Crystal & Symmetry & Functional & Formation energy [eV atom⁻¹] \\
\hline
B$_2$Co$_2$LaN$_3$Y$_2$ & I4/mmm & r²SCAN & -1.18 \\
Au$_4$Cu$_5$Pd & P4/mmm & r²SCAN & -0.08 \\
Cl$_6$Hg$_3$S$_2$Zr & P$\bar{3}$m1 & r²SCAN+rVV10 & -1.25 \\
C10H24N2NiO6 & C2 & r²SCAN+rVV10 & -0.50 \\
Mg$_5$Pd$_6$Rh & Immm & r²SCAN & -0.59 \\
Na$_3$O$_3$PS & R3c & r²SCAN & -2.07 \\
Gd$_2$MgTh & P4/mmm & r²SCAN & -0.03 \\
Ac2CuO4 & I4/mmm & r²SCAN & -2.79 \\
AsClO$_5$Rb$_6$ & F$\bar{4}$3m & r²SCAN+rVV10 & -1.72 \\
CaCr$_2$O$_8$Sr & I$\bar{4}$m2 & r²SCAN & -2.52 \\
Mg$_2$Mn$_2$O$_9$Ta$_2$ & P$\bar{3}$c1 & r²SCAN+U & -2.90 \\
Sc4AuCSb & Cmcm & r²SCAN & -0.86 \\